Calculated properties

## a 6-atom Ag cluster on β-Si3N4(10-10) with 4.5 NH2 and 4.5 NH per nm², lowest form found, unreacted with the surface
PBEsol results
remark: the same calculation in r2SCAN+rVV10 missed its lab check; may include a change of the surface itself
energy gain per atom on clustering of isolated adatoms (positive if clustering is favorable): 1.38 eV
energy cost of splitting off one atom as an isolated adatom: 1.80 eV
excess energy per atom relative to the bulk metal: 1.17 eV
energy released per atom on forming the adsorbed cluster from free gas-phase atoms (positive if exothermic): 1.92 eV
fragmentation energy into adsorbed clusters of 4 and 2 atoms: 0.37 eV
fragmentation energy into adsorbed clusters of 3 and 3 atoms: 1.22 eV